Relaxed structures from a DFT study of ZnEt2 adsorbed on bare Ru(10-10)

They can include metastable forms and reference structures, such as a clean host or a free molecule. Learned potentials proposed many of the starting structures, and made any amorphous part.

A slab (C4H10Ru64Zn), relaxed in r2SCAN+rVV10 with the first 32 atoms held:
79
Lattice="10.788 0 0 -5.394 8.5036 0 0 0 32" pbc="T T F"
Ru 0 1.063 5
Ru 2.697 1.063 5
Ru 5.394 1.063 5
Ru 8.091 1.063 5
Ru -2.697 5.315 5
Ru 0 5.315 5
Ru 2.697 5.315 5
Ru 5.394 5.315 5
Ru -1.349 3.189 5.779
Ru 1.349 3.189 5.779
Ru 4.045 3.189 5.779
Ru 6.743 3.189 5.779
Ru -4.045 7.441 5.779
Ru -1.349 7.441 5.779
Ru 1.349 7.441 5.779
Ru 4.045 7.441 5.779
Ru 1.349 1.063 7.336
Ru 4.045 1.063 7.336
Ru 6.743 1.063 7.336
Ru 9.44 1.063 7.336
Ru -1.349 5.315 7.336
Ru 1.349 5.315 7.336
Ru 4.045 5.315 7.336
Ru 6.743 5.315 7.336
Ru 0 3.189 8.114
Ru 2.697 3.189 8.114
Ru 5.394 3.189 8.114
Ru 8.091 3.189 8.114
Ru -2.697 7.441 8.114
Ru 0 7.441 8.114
Ru 2.697 7.441 8.114
Ru 5.394 7.441 8.114
Ru 0 1.063 9.701
Ru 2.698 1.063 9.695
Ru 5.394 1.063 9.71
Ru 8.09 1.063 9.695
Ru -2.697 5.315 9.705
Ru 0.002 5.313 9.703
Ru 2.697 5.315 9.709
Ru 5.392 5.317 9.703
Ru -1.354 3.191 10.464
Ru 1.352 3.188 10.476
Ru 4.045 3.189 10.484
Ru 6.741 3.193 10.479
Ru -4.04 7.438 10.463
Ru -1.347 7.437 10.479
Ru 1.349 7.441 10.484
Ru 4.042 7.441 10.476
Ru 1.383 1.05 11.971
Ru 4.055 1.06 12.018
Ru 6.733 1.066 12.017
Ru 9.405 1.076 11.971
Ru -1.341 5.29 12.013
Ru 1.338 5.305 12.01
Ru 4.056 5.324 12.01
Ru 6.734 5.34 12.013
Ru 2.72 3.2 12.697
Ru 5.411 3.196 12.686
Ru 8.061 3.196 12.697
Ru -2.668 7.433 12.698
Ru -0.018 7.433 12.687
Ru 2.674 7.429 12.698
Ru 0.01 3.178 12.797
Ru 5.383 7.452 12.797
Zn 0.004 1.062 14.197
H 2.971 7.02 14.831
H 2.419 3.582 14.85
H -0.043 3.929 14.855
H 5.434 6.692 14.863
C 0.348 2.923 15.111
C 5.035 7.698 15.102
C 3.58 7.616 15.547
H 8.492 0.088 15.641
C 1.799 3.006 15.571
H 2.275 2.03 15.689
H -0.321 2.62 15.929
H 5.693 8.014 15.925
H 1.902 3.551 16.517
H 3.466 7.088 16.501

A slab (C4H10Ru64Zn), relaxed in r2SCAN+rVV10 with the first 32 atoms held:
79
Lattice="10.788 0 0 -5.394 8.5036 0 0 0 32" pbc="T T F"
Ru 0 1.063 5
Ru 2.697 1.063 5
Ru 5.394 1.063 5
Ru 8.091 1.063 5
Ru -2.697 5.315 5
Ru 0 5.315 5
Ru 2.697 5.315 5
Ru 5.394 5.315 5
Ru -1.349 3.189 5.779
Ru 1.349 3.189 5.779
Ru 4.045 3.189 5.779
Ru 6.743 3.189 5.779
Ru -4.045 7.441 5.779
Ru -1.349 7.441 5.779
Ru 1.349 7.441 5.779
Ru 4.045 7.441 5.779
Ru 1.349 1.063 7.336
Ru 4.045 1.063 7.336
Ru 6.743 1.063 7.336
Ru 9.44 1.063 7.336
Ru -1.349 5.315 7.336
Ru 1.349 5.315 7.336
Ru 4.045 5.315 7.336
Ru 6.743 5.315 7.336
Ru 0 3.189 8.114
Ru 2.697 3.189 8.114
Ru 5.394 3.189 8.114
Ru 8.091 3.189 8.114
Ru -2.697 7.441 8.114
Ru 0 7.441 8.114
Ru 2.697 7.441 8.114
Ru 5.394 7.441 8.114
Ru -0.002 1.061 9.703
Ru 2.697 1.063 9.705
Ru 5.396 1.065 9.703
Ru 8.091 1.063 9.709
Ru -2.696 5.315 9.695
Ru 0 5.315 9.71
Ru 2.696 5.315 9.695
Ru 5.394 5.315 9.701
Ru -1.349 3.189 10.484
Ru 1.347 3.185 10.479
Ru 4.04 3.187 10.464
Ru 6.746 3.189 10.476
Ru -4.04 7.443 10.464
Ru -1.347 7.445 10.479
Ru 1.349 7.441 10.484
Ru 4.042 7.44 10.476
Ru 1.341 1.038 12.014
Ru 4.053 1.088 12.013
Ru 6.732 1.072 12.01
Ru 9.45 1.054 12.011
Ru -1.339 5.318 12.018
Ru 1.339 5.312 12.018
Ru 4.011 5.302 11.971
Ru 6.777 5.328 11.971
Ru 0.017 3.181 12.686
Ru 2.668 3.181 12.698
Ru 8.114 3.177 12.697
Ru -2.667 7.449 12.698
Ru -0.017 7.448 12.686
Ru 2.674 7.452 12.698
Ru 5.404 3.2 12.797
Ru 5.384 7.429 12.797
Zn 5.393 5.314 14.198
H 7.815 2.787 14.845
H 2.972 7.842 14.843
H 5.353 2.444 14.859
H 5.433 8.183 14.86
C 5.745 3.451 15.108
C 5.04 7.176 15.108
C 7.198 3.37 15.564
C 3.587 7.256 15.561
H 7.675 4.346 15.673
H 3.109 6.279 15.664
H 5.08 3.758 15.928
H 5.705 6.868 15.928
H 7.305 2.831 16.512
H 3.478 7.79 16.512

A slab (C4H10Ru64Zn), relaxed in r2SCAN+rVV10 with the first 32 atoms held:
79
Lattice="10.788 0 0 -5.394 8.5036 0 0 0 32" pbc="T T F"
Ru 0 1.063 5
Ru 2.697 1.063 5
Ru 5.394 1.063 5
Ru 8.091 1.063 5
Ru -2.697 5.315 5
Ru 0 5.315 5
Ru 2.697 5.315 5
Ru 5.394 5.315 5
Ru -1.349 3.189 5.779
Ru 1.349 3.189 5.779
Ru 4.045 3.189 5.779
Ru 6.743 3.189 5.779
Ru -4.045 7.441 5.779
Ru -1.349 7.441 5.779
Ru 1.349 7.441 5.779
Ru 4.045 7.441 5.779
Ru 1.349 1.063 7.336
Ru 4.045 1.063 7.336
Ru 6.743 1.063 7.336
Ru 9.44 1.063 7.336
Ru -1.349 5.315 7.336
Ru 1.349 5.315 7.336
Ru 4.045 5.315 7.336
Ru 6.743 5.315 7.336
Ru 0 3.189 8.114
Ru 2.697 3.189 8.114
Ru 5.394 3.189 8.114
Ru 8.091 3.189 8.114
Ru -2.697 7.441 8.114
Ru 0 7.441 8.114
Ru 2.697 7.441 8.114
Ru 5.394 7.441 8.114
Ru 0.004 1.066 9.693
Ru 2.703 1.063 9.712
Ru 5.398 1.056 9.708
Ru 8.095 1.054 9.7
Ru -2.694 5.32 9.706
Ru 0.002 5.322 9.708
Ru 2.697 5.327 9.705
Ru 5.396 5.31 9.701
Ru 4.065 7.435 10.431
Ru -1.343 3.189 10.473
Ru 1.352 3.184 10.476
Ru 4.044 3.195 10.479
Ru 6.746 3.19 10.476
Ru -4.043 7.439 10.476
Ru -1.354 7.439 10.478
Ru 1.355 7.442 10.494
Ru 9.466 1.027 11.959
Ru 1.359 1.056 12.011
Ru 4.056 1.056 12.02
Ru 6.741 1.081 12.03
Ru -1.357 5.318 12.008
Ru 1.342 5.286 12.005
Ru 6.727 5.324 12.017
Ru 4.022 5.354 12.02
Ru 0.004 3.181 12.71
Ru 2.719 3.197 12.679
Ru 5.389 3.191 12.68
Ru 8.074 3.214 12.674
Ru -2.726 7.445 12.699
Ru 0.016 7.424 12.715
Ru 5.405 7.436 12.713
Ru 2.62 7.45 12.8
Zn 8.452 1.105 14.289
H 0.305 7.191 14.571
C 1.462 7.295 14.63
H 0.223 2.457 14.746
H 1.716 5.157 14.941
H -0.896 3.835 15.107
H 1.516 8.205 15.246
C -0.468 2.907 15.507
C 1.908 6.097 15.466
H 2.981 6.145 15.664
C 9.238 1.912 15.917
H 0.205 3.196 16.323
H 1.383 6.069 16.428
H 9.665 1.097 16.509
H 8.476 2.402 16.526

A slab (C4H10Ru64Zn), relaxed in r2SCAN+rVV10 with the first 32 atoms held:
79
Lattice="10.788 0 0 -5.394 8.5036 0 0 0 32" pbc="T T F"
Ru 0 1.063 5
Ru 2.697 1.063 5
Ru 5.394 1.063 5
Ru 8.091 1.063 5
Ru -2.697 5.315 5
Ru 0 5.315 5
Ru 2.697 5.315 5
Ru 5.394 5.315 5
Ru -1.349 3.189 5.779
Ru 1.349 3.189 5.779
Ru 4.045 3.189 5.779
Ru 6.743 3.189 5.779
Ru -4.045 7.441 5.779
Ru -1.349 7.441 5.779
Ru 1.349 7.441 5.779
Ru 4.045 7.441 5.779
Ru 1.349 1.063 7.336
Ru 4.045 1.063 7.336
Ru 6.743 1.063 7.336
Ru 9.44 1.063 7.336
Ru -1.349 5.315 7.336
Ru 1.349 5.315 7.336
Ru 4.045 5.315 7.336
Ru 6.743 5.315 7.336
Ru 0 3.189 8.114
Ru 2.697 3.189 8.114
Ru 5.394 3.189 8.114
Ru 8.091 3.189 8.114
Ru -2.697 7.441 8.114
Ru 0 7.441 8.114
Ru 2.697 7.441 8.114
Ru 5.394 7.441 8.114
Ru -0.005 1.053 9.693
Ru 2.699 1.056 9.714
Ru 5.393 1.06 9.708
Ru 8.087 1.06 9.706
Ru -2.697 5.325 9.706
Ru -0.003 5.315 9.707
Ru 2.693 5.319 9.703
Ru 5.389 5.324 9.702
Ru 4.03 7.442 10.411
Ru -1.345 3.185 10.47
Ru 1.35 3.19 10.462
Ru 4.044 3.204 10.47
Ru 6.734 3.192 10.463
Ru -4.062 7.439 10.499
Ru -1.341 7.439 10.503
Ru 1.345 7.436 10.482
Ru 9.497 1.016 11.977
Ru 1.36 1.09 12.005
Ru 4.043 1.076 12.014
Ru 6.715 1.064 11.985
Ru -1.348 5.3 12.014
Ru 1.357 5.306 12.012
Ru 6.739 5.286 12.005
Ru 4.049 5.377 12.019
Ru 0.003 3.183 12.692
Ru 2.702 3.206 12.68
Ru 5.38 3.19 12.69
Ru 8.096 3.228 12.716
Ru -2.729 7.443 12.71
Ru -0.004 7.427 12.719
Ru 2.662 7.449 12.808
Ru 5.473 7.435 12.798
Zn 8.173 1.163 14.153
C -4.214 7.4 14.61
H -3.074 7.57 14.622
H 0.109 8.04 14.716
H 0.543 6.303 15.01
C 2.263 7.621 14.981
H 6.727 5.287 15.083
H -4.565 8.339 15.057
H 2.91 6.771 15.219
C 0.796 7.336 15.264
C 6.303 6.199 15.507
H 5.229 6.034 15.624
H 2.622 8.392 15.711
H 0.5 7.498 16.307
H 6.733 6.346 16.505

A slab (C4H10Ru64Zn), relaxed in rev-vdW-DF2 with the first 32 atoms held:
79
Lattice="10.8452 0 0 -5.4226 8.5487 0 0 0 32.1696" pbc="T T F"
Ru 0 1.069 5.027
Ru 2.711 1.069 5.027
Ru 5.423 1.069 5.027
Ru 8.134 1.069 5.027
Ru -2.711 5.343 5.027
Ru 0 5.343 5.027
Ru 2.711 5.343 5.027
Ru 5.423 5.343 5.027
Ru -1.356 3.206 5.81
Ru 1.356 3.206 5.81
Ru 4.066 3.206 5.81
Ru 6.779 3.206 5.81
Ru -4.066 7.48 5.81
Ru -1.356 7.48 5.81
Ru 1.356 7.48 5.81
Ru 4.066 7.48 5.81
Ru 1.356 1.069 7.375
Ru 4.066 1.069 7.375
Ru 6.779 1.069 7.375
Ru 9.49 1.069 7.375
Ru -1.356 5.343 7.375
Ru 1.356 5.343 7.375
Ru 4.066 5.343 7.375
Ru 6.779 5.343 7.375
Ru 0 3.206 8.157
Ru 2.711 3.206 8.157
Ru 5.423 3.206 8.157
Ru 8.134 3.206 8.157
Ru -2.711 7.48 8.157
Ru 0 7.48 8.157
Ru 2.711 7.48 8.157
Ru 5.423 7.48 8.157
Ru 0 1.069 9.747
Ru 2.712 1.069 9.742
Ru 8.133 1.069 9.742
Ru 0.001 5.342 9.749
Ru 5.422 5.345 9.749
Ru 5.423 1.069 9.754
Ru -2.711 5.343 9.753
Ru 2.711 5.343 9.755
Ru -1.359 3.208 10.52
Ru 1.358 3.206 10.526
Ru 4.064 3.206 10.532
Ru 6.779 3.209 10.527
Ru -4.063 7.479 10.52
Ru -1.357 7.477 10.527
Ru 1.358 7.48 10.532
Ru 4.065 7.48 10.526
Ru 1.389 1.06 12.033
Ru 9.457 1.077 12.033
Ru 4.079 1.066 12.076
Ru 6.767 1.071 12.076
Ru -1.349 5.323 12.072
Ru 1.348 5.332 12.07
Ru 4.074 5.354 12.07
Ru 6.772 5.363 12.072
Ru 2.738 3.213 12.759
Ru 5.433 3.215 12.751
Ru 8.103 3.211 12.761
Ru -2.68 7.475 12.761
Ru -0.01 7.471 12.751
Ru 2.684 7.473 12.759
Ru 0.006 3.193 12.86
Ru 5.416 7.492 12.86
Zn 0.002 1.068 14.306
H -0.063 3.95 14.811
H 5.484 6.736 14.802
H 2.421 3.227 15.056
H 3 7.508 15.064
C 0.243 2.943 15.213
C 5.186 7.743 15.212
C 1.638 3.033 15.826
C 3.794 7.655 15.833
H -0.536 2.759 15.974
H -4.875 7.917 15.97
H 1.939 2.104 16.334
H 8.94 0.021 16.378
H 3.708 6.8 16.527
H 1.714 3.863 16.55

A slab (C4H10Ru64Zn), relaxed in vdW-DF2 with the first 32 atoms held:
79
Lattice="11.1785 0 0 -5.5893 8.8114 0 0 0 33.1584" pbc="T T F"
Ru 0 1.101 5.181
Ru 2.795 1.101 5.181
Ru 5.589 1.101 5.181
Ru 8.384 1.101 5.181
Ru -2.795 5.507 5.181
Ru 0 5.507 5.181
Ru 2.795 5.507 5.181
Ru 5.589 5.507 5.181
Ru -1.398 3.304 5.988
Ru 1.398 3.304 5.988
Ru 4.191 3.304 5.988
Ru 6.987 3.304 5.988
Ru -4.191 7.71 5.988
Ru -1.398 7.71 5.988
Ru 1.398 7.71 5.988
Ru 4.191 7.71 5.988
Ru 1.398 1.101 7.602
Ru 4.191 1.101 7.602
Ru 6.987 1.101 7.602
Ru 9.782 1.101 7.602
Ru -1.398 5.507 7.602
Ru 1.398 5.507 7.602
Ru 4.191 5.507 7.602
Ru 6.987 5.507 7.602
Ru 0 3.304 8.408
Ru 2.795 3.304 8.408
Ru 5.589 3.304 8.408
Ru 8.384 3.304 8.408
Ru -2.795 7.71 8.408
Ru 0 7.71 8.408
Ru 2.795 7.71 8.408
Ru 5.589 7.71 8.408
Ru 0.004 1.088 10.044
Ru 5.589 1.101 10.048
Ru 5.592 5.522 10.046
Ru 2.798 1.105 10.056
Ru 8.382 1.103 10.059
Ru -2.792 5.504 10.055
Ru 0.003 5.508 10.051
Ru 2.793 5.507 10.058
Ru -1.391 3.297 10.842
Ru 1.388 3.292 10.849
Ru 4.204 3.315 10.841
Ru 6.984 3.316 10.843
Ru -4.174 7.711 10.795
Ru -1.396 7.707 10.85
Ru 4.187 7.711 10.827
Ru 1.404 7.708 10.864
Ru 4.218 1.106 12.444
Ru 1.367 1.049 12.467
Ru 6.978 1.111 12.455
Ru 9.79 1.076 12.456
Ru -1.395 5.5 12.455
Ru 1.377 5.497 12.455
Ru 4.203 5.53 12.454
Ru 6.965 5.556 12.457
Ru -0.001 3.289 13.141
Ru 2.797 3.334 13.133
Ru 5.593 3.323 13.135
Ru 8.384 3.305 13.128
Ru -0.021 7.711 13.149
Ru -2.766 7.694 13.158
Ru 2.761 7.705 13.156
Ru 5.551 7.723 13.32
Zn 2.861 1.189 14.848
H 3.046 7.479 15.5
C 5.253 7.582 15.452
H 5.469 6.531 15.669
H 9.307 0.263 15.915
H -5.128 8.194 15.883
C 3.885 8 16.005
H -0.638 8.319 16.485
H 5.404 1.197 16.703
C 3.238 0.843 16.817
C 4.706 0.423 17.034
H 2.544 0.067 17.148
H 3.782 7.729 17.064
H 2.999 1.765 17.353
H 4.908 0.234 18.096

A slab (C4H10Ru64Zn), relaxed in rev-vdW-DF2 with the first 32 atoms held:
79
Lattice="10.8452 0 0 -5.4226 8.5487 0 0 0 32.1696" pbc="T T F"
Ru 0 1.069 5.027
Ru 2.711 1.069 5.027
Ru 5.423 1.069 5.027
Ru 8.134 1.069 5.027
Ru -2.711 5.343 5.027
Ru 0 5.343 5.027
Ru 2.711 5.343 5.027
Ru 5.423 5.343 5.027
Ru -1.356 3.206 5.81
Ru 1.356 3.206 5.81
Ru 4.066 3.206 5.81
Ru 6.779 3.206 5.81
Ru -4.066 7.48 5.81
Ru -1.356 7.48 5.81
Ru 1.356 7.48 5.81
Ru 4.066 7.48 5.81
Ru 1.356 1.069 7.375
Ru 4.066 1.069 7.375
Ru 6.779 1.069 7.375
Ru 9.49 1.069 7.375
Ru -1.356 5.343 7.375
Ru 1.356 5.343 7.375
Ru 4.066 5.343 7.375
Ru 6.779 5.343 7.375
Ru 0 3.206 8.157
Ru 2.711 3.206 8.157
Ru 5.423 3.206 8.157
Ru 8.134 3.206 8.157
Ru -2.711 7.48 8.157
Ru 0 7.48 8.157
Ru 2.711 7.48 8.157
Ru 5.423 7.48 8.157
Ru 0.004 1.06 9.749
Ru 5.428 5.352 9.743
Ru 2.715 1.064 9.75
Ru 5.426 1.068 9.754
Ru 8.134 1.06 9.753
Ru -2.708 5.346 9.754
Ru 0 5.346 9.757
Ru 2.709 5.349 9.76
Ru -1.349 3.204 10.514
Ru 1.357 3.193 10.52
Ru 4.066 3.205 10.512
Ru 6.775 3.211 10.521
Ru -4.053 7.48 10.465
Ru -1.352 7.485 10.532
Ru 4.083 7.482 10.549
Ru 1.348 7.482 10.556
Ru 6.724 5.393 12.039
Ru 1.353 1.012 12.078
Ru 4.058 1.078 12.07
Ru 6.777 1.083 12.072
Ru 9.493 1.097 12.063
Ru -1.331 5.345 12.05
Ru 1.359 5.331 12.074
Ru 4.057 5.316 12.064
Ru 2.706 3.191 12.746
Ru 0.015 3.204 12.755
Ru 5.417 3.211 12.756
Ru 8.13 3.164 12.778
Ru 0.005 7.494 12.782
Ru 2.745 7.478 12.774
Ru -2.676 7.474 12.872
Ru 5.345 7.487 12.858
Zn -2.801 5.226 14.247
H 3.095 7.359 14.694
C 4.243 7.524 14.681
H -0.116 6.966 14.779
C -2.284 7.393 15.046
H 4.872 0.163 15.112
H 4.592 6.575 15.129
H 9.54 1.103 15.152
C -0.815 7.668 15.339
H -2.928 8.264 15.259
C 9.943 0.176 15.584
H 0.179 0.321 15.726
H -2.666 6.632 15.779
H -0.522 7.47 16.386
H 9.488 0.035 16.582

A slab (C4H10Ru64Zn), relaxed in vdW-DF2 with the first 32 atoms held:
79
Lattice="11.1785 0 0 -5.5893 8.8114 0 0 0 33.1584" pbc="T T F"
Ru 0 1.101 5.181
Ru 2.795 1.101 5.181
Ru 5.589 1.101 5.181
Ru 8.384 1.101 5.181
Ru -2.795 5.507 5.181
Ru 0 5.507 5.181
Ru 2.795 5.507 5.181
Ru 5.589 5.507 5.181
Ru -1.398 3.304 5.988
Ru 1.398 3.304 5.988
Ru 4.191 3.304 5.988
Ru 6.987 3.304 5.988
Ru -4.191 7.71 5.988
Ru -1.398 7.71 5.988
Ru 1.398 7.71 5.988
Ru 4.191 7.71 5.988
Ru 1.398 1.101 7.602
Ru 4.191 1.101 7.602
Ru 6.987 1.101 7.602
Ru 9.782 1.101 7.602
Ru -1.398 5.507 7.602
Ru 1.398 5.507 7.602
Ru 4.191 5.507 7.602
Ru 6.987 5.507 7.602
Ru 0 3.304 8.408
Ru 2.795 3.304 8.408
Ru 5.589 3.304 8.408
Ru 8.384 3.304 8.408
Ru -2.795 7.71 8.408
Ru 0 7.71 8.408
Ru 2.795 7.71 8.408
Ru 5.589 7.71 8.408
Ru 0.006 1.089 10.048
Ru 2.798 1.091 10.049
Ru 5.601 5.516 10.05
Ru 5.591 1.097 10.058
Ru 8.384 1.097 10.053
Ru -2.791 5.509 10.058
Ru -0.008 5.509 10.063
Ru 2.794 5.514 10.059
Ru -1.391 3.309 10.835
Ru 1.396 3.295 10.836
Ru 4.193 3.308 10.828
Ru 6.984 3.323 10.849
Ru -4.176 7.716 10.771
Ru -1.403 7.716 10.856
Ru 1.393 7.714 10.88
Ru 4.21 7.714 10.87
Ru 4.181 1.111 12.444
Ru 6.979 1.117 12.447
Ru 9.784 1.122 12.438
Ru 4.185 5.483 12.441
Ru 6.932 5.61 12.431
Ru 1.393 1.036 12.459
Ru -1.377 5.53 12.456
Ru 1.388 5.494 12.452
Ru 8.387 3.231 13.144
Ru 0.025 3.285 13.131
Ru 2.787 3.295 13.123
Ru 5.576 3.299 13.139
Ru 0.017 7.727 13.159
Ru 2.807 7.7 13.151
Ru -2.743 7.701 13.331
Ru 5.498 7.726 13.281
Zn -2.937 5.259 14.751
H 3.371 7.596 15.206
C 4.489 7.736 15.212
H 3.143 0.704 15.326
C -2.404 8.426 15.391
H -0.205 8.209 15.476
H 4.863 6.798 15.637
H 9.954 1.052 15.716
H -3.277 8.092 15.958
C 10.395 0.134 16.11
C -1.106 7.983 16.081
H 0.293 0.293 16.2
H -1.086 6.912 16.296
H -0.954 8.521 17.026
H 4.407 8.785 17.12
